Q: What does PBEsol give for NaAlTe2 (I-42d) (remark: without LO-TO splitting)?
A: The ω<sub>max</sub>(Γ) is 331 cm-1.

Q: What does SevenNet-l3i5 (machine-learned potential) give for Ga2 Li1 Sc2 (P4/mbm) (remark: doubtful: it relaxed to a cell whose proportions differ from the given one's by over 8%)?
A: The ΔH<sub>f</sub> is -0.44 eV per atom.

Task: estimate the PBEsol result for La3 Pd4 Si4 (Immm).
Answer: volume 19.8 Å³ per atom

Task: estimate the r2SCAN result for HgWO4 (I41/a).
Answer: computed band gap 2.35 eV

Task: estimate the PBEsol result for hexagonal delafossite YCuO<sub>2</sub>.
Answer: absorption edge at α = 10 μm⁻¹ 2.854 eV, 589 nm reflectivity 18.82 %, refractive index at a wavelength of 589 nm 2.532, optical constant k at λ = 589 nm 0.000 and refractive index at a wavelength of 193 nm 1.822

Q: What does PBEsol give for Al2 Cd3 P4 (C2/c) (remark: doubtful)?
A: The static dielectric constant is 19.3.

Task: estimate the revTPSS result for Hg2 Mg1 Te3 (Cc) (remark: doubtful: it includes the strain energy of another functional's geometry).
Answer: ΔH<sub>f</sub> -0.36 eV per atom

Task: estimate the MACE-MPA-0+D3(BJ) (machine-learned potential) result for As2 In6 N1 P3 (Pm).
Answer: θ<sub>D</sub> from elastic constants 254.6 K